Relaxed structures from a DFT study of CH3CC adsorbed on Al/Rh-terminated RhAl(110) precovered with 15.8 Al per nm²

They can include metastable forms and reference structures, such as a clean host or a free molecule. Learned potentials proposed many of the starting structures, and made any amorphous part.

A slab (Al48C3H3Rh32), relaxed in rev-vdW-DF2 with the first 32 atoms held:
86
Lattice="10.3569 0 0 -3.4523 9.7646 0 0 0 25" pbc="T T F"
Rh 0.863 1.221 6
Al 3.452 1.221 6
Rh 6.042 1.221 6
Al 8.631 1.221 6
Al 0 3.662 6
Rh 2.589 3.662 6
Al 5.178 3.662 6
Rh 7.768 3.662 6
Rh -0.863 6.103 6
Al 1.726 6.103 6
Rh 4.315 6.103 6
Al 6.905 6.103 6
Al -1.726 8.544 6
Rh 0.863 8.544 6
Al 3.452 8.544 6
Rh 6.042 8.544 6
Al 0 0 8.114
Rh 2.589 0 8.114
Al 5.178 0 8.114
Rh 7.768 0 8.114
Rh -0.863 2.441 8.114
Al 1.726 2.441 8.114
Rh 4.315 2.441 8.114
Al 6.905 2.441 8.114
Al -1.726 4.882 8.114
Rh 0.863 4.882 8.114
Al 3.452 4.882 8.114
Rh 6.042 4.882 8.114
Rh -2.589 7.324 8.114
Al 0 7.324 8.114
Rh 2.589 7.324 8.114
Al 5.179 7.324 8.114
Rh 0.854 1.218 10.219
Al 3.456 1.218 10.24
Rh 6.038 1.218 10.207
Al 8.633 1.207 10.244
Al 0.009 3.655 10.246
Rh 2.589 3.671 10.219
Rh 7.774 3.656 10.214
Rh -0.855 6.099 10.214
Al 1.74 6.105 10.244
Rh 4.321 6.104 10.222
Rh 0.865 8.548 10.207
Rh 6.043 8.539 10.222
Al 5.183 3.658 10.251
Al 6.912 6.098 10.254
Al -1.721 8.541 10.251
Al 3.461 8.538 10.252
Al 1.768 2.412 12.266
Al 6.917 2.403 12.266
Al -1.673 4.845 12.276
Al 3.518 4.859 12.309
Al 0.04 7.324 12.266
Al 5.229 7.288 12.314
Al -3.409 9.711 12.309
Al 1.767 9.735 12.294
Rh 2.593 0.018 12.425
Rh 7.772 0.005 12.424
Rh 4.3 2.431 12.424
Rh 6.071 4.867 12.436
Rh -2.565 7.301 12.436
Rh 2.585 7.318 12.424
Rh -0.855 2.434 12.45
Rh 0.873 4.878 12.45
Al 0.538 3.282 14.478
Al 5.643 3.274 14.497
Al 7.375 5.77 14.488
Al -1.206 8.236 14.497
Al 3.987 8.166 14.539
Al 4.046 0.801 14.58
Al 9.195 0.752 14.572
Al 2.357 5.728 14.572
Al 8.231 3.084 14.668
Al -0.164 5.859 14.668
Al 6.655 0.836 14.905
Al 1.491 0.866 14.901
Al 3.134 3.189 14.9
Al 1.43 8.094 14.907
Al 4.891 5.693 15.102
Al 6.619 8.138 15.102
C -1.699 4.862 15.536
C -0.585 4.084 15.954
C -0.267 3.859 17.416
H 0.649 3.266 17.556
H -1.102 3.336 17.912
H -0.142 4.825 17.934

A slab (Al48C3H3Rh32), relaxed in rev-vdW-DF2 with the first 32 atoms held:
86
Lattice="10.3569 0 0 -3.4523 9.7646 0 0 0 25" pbc="T T F"
Rh 0.863 1.221 6
Al 3.452 1.221 6
Rh 6.042 1.221 6
Al 8.631 1.221 6
Al 0 3.662 6
Rh 2.589 3.662 6
Al 5.178 3.662 6
Rh 7.768 3.662 6
Rh -0.863 6.103 6
Al 1.726 6.103 6
Rh 4.315 6.103 6
Al 6.905 6.103 6
Al -1.726 8.544 6
Rh 0.863 8.544 6
Al 3.452 8.544 6
Rh 6.042 8.544 6
Al 0 0 8.114
Rh 2.589 0 8.114
Al 5.178 0 8.114
Rh 7.768 0 8.114
Rh -0.863 2.441 8.114
Al 1.726 2.441 8.114
Rh 4.315 2.441 8.114
Al 6.905 2.441 8.114
Al -1.726 4.882 8.114
Rh 0.863 4.882 8.114
Al 3.452 4.882 8.114
Rh 6.042 4.882 8.114
Rh -2.589 7.324 8.114
Al 0 7.324 8.114
Rh 2.589 7.324 8.114
Al 5.179 7.324 8.114
Rh 0.867 1.216 10.176
Rh 6.046 1.222 10.239
Al 8.627 1.19 10.245
Al 3.47 1.254 10.213
Rh 7.755 3.649 10.223
Al 0.001 3.66 10.228
Rh 2.578 3.672 10.222
Rh -0.883 6.102 10.219
Al 1.726 6.104 10.241
Rh 4.329 6.104 10.228
Al -1.726 8.528 10.223
Rh 6.043 8.523 10.223
Rh 0.886 8.552 10.184
Al 5.18 3.666 10.277
Al 6.908 6.084 10.284
Al 3.463 8.545 10.269
Al 0.046 7.376 12.235
Rh 2.625 0.041 12.256
Al 5.21 0.007 12.333
Rh -0.838 2.394 12.325
Al 6.944 2.397 12.35
Al 8.59 4.822 12.318
Al 3.438 4.91 12.292
Al 5.251 7.292 12.326
Al -3.397 9.716 12.257
Al 1.688 2.425 12.363
Rh 4.25 2.49 12.44
Rh 0.792 4.891 12.409
Rh 2.559 7.333 12.402
Rh 6.045 4.84 12.491
Rh -2.497 7.303 12.532
Rh 4.345 9.725 12.518
Al 9.162 1.002 14.43
Al -1.652 8.936 14.398
Al 3.691 0.984 14.479
Al -0.272 3.67 14.469
Al 1.947 5.86 14.514
Al 5.586 2.972 14.646
Al -0.797 6.301 14.601
Al 3.894 7.936 14.576
Al 3.016 3.505 14.767
Al 4.822 5.451 14.802
Al 6.517 0.555 14.936
Al 6.683 7.225 14.87
Al 1.211 8.298 14.886
Al 7.466 4.747 15.032
C 0.274 0.221 15.579
Al 1.2 1.93 15.788
C -2.988 8.69 16.071
Al 7.854 2.476 16.372
C -2.465 8.426 17.462
H -2.103 7.394 17.592
H -1.649 9.129 17.716
H 7.08 8.596 18.191

A slab (Al48C3H3Rh32), relaxed in rev-vdW-DF2 with the first 32 atoms held:
86
Lattice="10.3569 0 0 -3.4523 9.7646 0 0 0 25" pbc="T T F"
Rh 0.863 1.221 6
Al 3.452 1.221 6
Rh 6.042 1.221 6
Al 8.631 1.221 6
Al 0 3.662 6
Rh 2.589 3.662 6
Al 5.178 3.662 6
Rh 7.768 3.662 6
Rh -0.863 6.103 6
Al 1.726 6.103 6
Rh 4.315 6.103 6
Al 6.905 6.103 6
Al -1.726 8.544 6
Rh 0.863 8.544 6
Al 3.452 8.544 6
Rh 6.042 8.544 6
Al 0 0 8.114
Rh 2.589 0 8.114
Al 5.178 0 8.114
Rh 7.768 0 8.114
Rh -0.863 2.441 8.114
Al 1.726 2.441 8.114
Rh 4.315 2.441 8.114
Al 6.905 2.441 8.114
Al -1.726 4.882 8.114
Rh 0.863 4.882 8.114
Al 3.452 4.882 8.114
Rh 6.042 4.882 8.114
Rh -2.589 7.324 8.114
Al 0 7.324 8.114
Rh 2.589 7.324 8.114
Al 5.179 7.324 8.114
Rh 0.843 1.22 10.22
Al 3.452 1.222 10.241
Rh 6.055 1.222 10.228
Al 0 3.646 10.223
Rh 7.769 3.64 10.223
Rh 2.612 3.67 10.184
Rh -0.859 6.098 10.177
Al 1.744 6.137 10.213
Rh 4.32 6.104 10.239
Al 6.9 6.073 10.245
Al -1.726 8.543 10.229
Rh 6.029 8.532 10.223
Rh 0.852 8.555 10.222
Al 8.634 1.202 10.285
Al 5.189 3.662 10.268
Al 3.454 8.548 10.277
Al 1.772 2.494 12.234
Al 5.163 0.028 12.292
Al 6.977 2.41 12.326
Al -1.67 4.834 12.257
Rh 0.9 4.923 12.257
Al 3.484 4.889 12.333
Rh -2.565 7.276 12.325
Al 5.217 7.28 12.35
Al 6.862 9.703 12.319
Rh 2.518 0.009 12.41
Rh 4.286 2.451 12.402
Al -0.038 7.308 12.363
Rh 2.524 7.372 12.44
Rh -0.77 2.422 12.534
Rh 6.07 4.842 12.518
Rh 4.317 9.722 12.491
Al 0.072 4.059 14.398
Al 7.433 5.882 14.429
Al 3.673 0.977 14.515
Al 1.965 5.867 14.482
Al -2.001 8.552 14.47
Al 0.926 1.42 14.597
Al 5.62 3.056 14.576
Al 3.86 7.858 14.647
Al 6.548 0.572 14.799
Al 1.29 8.388 14.768
Al 8.409 2.347 14.87
Al 2.935 3.414 14.883
Al 4.788 5.438 14.941
Al 5.738 9.634 15.04
C -1.455 5.106 15.583
Al -0.528 6.816 15.791
C -1.26 3.811 16.073
Al 6.128 7.358 16.368
C -0.739 3.545 17.465
H -0.366 2.517 17.59
H 0.067 4.254 17.731
H 8.8 3.7 18.191

A slab (Al48C3H3Rh32), relaxed in rev-vdW-DF2 with the first 32 atoms held:
86
Lattice="10.3569 0 0 -3.4523 9.7646 0 0 0 25" pbc="T T F"
Rh 0.863 1.221 6
Al 3.452 1.221 6
Rh 6.042 1.221 6
Al 8.631 1.221 6
Al 0 3.662 6
Rh 2.589 3.662 6
Al 5.178 3.662 6
Rh 7.768 3.662 6
Rh -0.863 6.103 6
Al 1.726 6.103 6
Rh 4.315 6.103 6
Al 6.905 6.103 6
Al -1.726 8.544 6
Rh 0.863 8.544 6
Al 3.452 8.544 6
Rh 6.042 8.544 6
Al 0 0 8.114
Rh 2.589 0 8.114
Al 5.178 0 8.114
Rh 7.768 0 8.114
Rh -0.863 2.441 8.114
Al 1.726 2.441 8.114
Rh 4.315 2.441 8.114
Al 6.905 2.441 8.114
Al -1.726 4.882 8.114
Rh 0.863 4.882 8.114
Al 3.452 4.882 8.114
Rh 6.042 4.882 8.114
Rh -2.589 7.324 8.114
Al 0 7.324 8.114
Rh 2.589 7.324 8.114
Al 5.179 7.324 8.114
Rh 0.869 1.216 10.236
Al 3.444 1.204 10.225
Rh 6.059 1.218 10.182
Al 8.655 1.222 10.247
Rh 2.567 3.679 10.207
Al 5.186 3.68 10.198
Rh 7.775 3.654 10.233
Rh -0.883 6.102 10.239
Al 1.706 6.103 10.248
Rh 4.303 6.106 10.202
Rh 0.85 8.544 10.218
Al 3.459 8.542 10.205
Rh 6.079 8.526 10.216
Al -0.007 3.66 10.28
Al 6.91 6.101 10.256
Al -1.716 8.534 10.28
Al 5.238 0.062 12.306
Al 6.914 2.366 12.319
Al 1.735 2.498 12.296
Rh 4.335 2.468 12.261
Al 8.634 4.826 12.334
Al -0.013 7.332 12.344
Al 5.185 7.313 12.285
Rh 2.586 7.36 12.34
Al -3.392 9.721 12.315
Rh 4.341 9.722 12.315
Al 3.392 4.874 12.354
Rh 5.974 4.897 12.358
Rh 2.654 0.001 12.461
Rh 9.504 2.391 12.493
Rh 0.835 4.936 12.451
Rh 7.766 7.263 12.542
Al 5.37 3.458 14.346
Al 3.282 1.654 14.376
Al 3.559 8.489 14.434
Al 1.78 6.399 14.513
Al 8.931 0.599 14.566
Al 7.215 5.444 14.626
Al 8.214 3.042 14.736
Al 0.565 2.437 14.773
Al 4.546 6.017 14.768
Al 6.412 7.902 14.807
Al 0.753 8.931 14.76
Al -0.267 4.867 14.949
Al -2.059 9.706 14.942
Al -1.261 7.263 15.009
Al 6.329 1.066 15.467
Al 2.564 4.114 15.588
C 4.029 2.775 15.896
C 5.265 2.509 16.463
C 5.809 3.262 17.649
H 6.91 3.272 17.677
H 5.439 4.302 17.68
H 5.463 2.754 18.567

A slab (Al48C3H3Rh32), relaxed in rev-vdW-DF2 with the first 32 atoms held:
86
Lattice="10.3569 0 0 -3.4523 9.7646 0 0 0 25" pbc="T T F"
Rh 0.863 1.221 6
Al 3.452 1.221 6
Rh 6.042 1.221 6
Al 8.631 1.221 6
Al 0 3.662 6
Rh 2.589 3.662 6
Al 5.178 3.662 6
Rh 7.768 3.662 6
Rh -0.863 6.103 6
Al 1.726 6.103 6
Rh 4.315 6.103 6
Al 6.905 6.103 6
Al -1.726 8.544 6
Rh 0.863 8.544 6
Al 3.452 8.544 6
Rh 6.042 8.544 6
Al 0 0 8.114
Rh 2.589 0 8.114
Al 5.178 0 8.114
Rh 7.768 0 8.114
Rh -0.863 2.441 8.114
Al 1.726 2.441 8.114
Rh 4.315 2.441 8.114
Al 6.905 2.441 8.114
Al -1.726 4.882 8.114
Rh 0.863 4.882 8.114
Al 3.452 4.882 8.114
Rh 6.042 4.882 8.114
Rh -2.589 7.324 8.114
Al 0 7.324 8.114
Rh 2.589 7.324 8.114
Al 5.179 7.324 8.114
Rh 0.849 1.22 10.244
Al 3.441 1.202 10.209
Rh 6.067 1.22 10.184
Rh 2.568 3.662 10.197
Al 5.174 3.663 10.203
Rh 7.778 3.657 10.225
Rh -0.879 6.115 10.229
Al 1.728 6.102 10.216
Rh 4.329 6.111 10.207
Rh 0.846 8.537 10.185
Rh 6.056 8.541 10.246
Al 3.468 8.559 10.226
Al 8.64 1.232 10.288
Al -0.008 3.65 10.282
Al 6.907 6.123 10.283
Al -1.738 8.531 10.285
Rh 4.328 2.402 12.254
Al 6.923 2.449 12.35
Al 1.729 2.458 12.328
Al 3.438 4.874 12.31
Al 8.62 4.891 12.258
Al -0.016 7.332 12.348
Rh 2.587 7.349 12.29
Al 1.728 9.758 12.264
Al 6.901 9.762 12.312
Rh 7.738 0.03 12.431
Rh 0.89 4.921 12.396
Rh 5.986 4.855 12.361
Al 5.201 7.317 12.371
Rh -0.824 9.732 12.395
Rh -0.873 2.488 12.625
Rh -2.55 7.271 12.806
Al 3.312 1.541 14.431
Al 5.221 3.375 14.44
Al -0.193 4.43 14.547
Al 7.045 5.372 14.508
Al 1.618 6.429 14.48
Al 3.555 8.26 14.468
Al -2.046 9.395 14.646
Al 8.946 0.3 14.716
Al 6.203 0.941 14.794
Al 0.572 2.041 14.947
Al 2.414 3.966 14.903
Al 4.392 5.818 14.893
Al 0.703 8.902 14.855
Al 8.153 2.669 15.151
Al 6.29 7.688 15.234
Al -1.189 7.118 15.262
C 8.426 4.516 15.676
C -1.152 5.455 16.357
C -0.469 5.201 17.669
H -0.191 4.139 17.786
H 0.422 5.831 17.811
H -1.182 5.446 18.478
